| formula | symmetry | system | theory | result | observed |
|---|---|---|---|---|---|
| orthorhombic ErNi2Pb | Pnma, No. 62 | - | DFT (PBE) | lattice constant a 7.061 Å; lattice constant b 6.820 Å; lattice constant c 6.280 Å | - |
| tetragonal PdO2 (palladium dioxide) | I4_1/amd, No. 141 | - | DFT (PBE) | lattice constant a 3.979 Å; lattice constant c 9.770 Å; density 5.943 g/cm³; mean distance to the nearest neighbour 1.987 Å; shortest distance from O to its first shell of neighbours 1.987 Å; longest distance from O to its first shell of neighbours 2.041 Å | PdO2 (rutile, P42/mnm): density = 7.44 g/cm³ (powder, pycnometric) |
| hexagonal ordered Zr0.5Ti0.5N | P-6m2, No. 187 | - | r2SCAN meta-GGA | lattice constant a 3.069 Å; lattice constant c 5.305 Å; density 6.412 g/cm³; mean distance to the nearest neighbour 2.194 Å | - |
| monoclinic GeHf2O6 | C2, No. 5 | +1.2% equibiaxial strain in (100) | DFT (PBE) | lattice constant a 9.915 Å; lattice constant b 6.100 Å; lattice constant c 6.471 Å; density 4.462 g/cm³; mean distance to the nearest neighbour 1.842 Å; shortest distance from O to its first shell of neighbours 1.759 Å | - |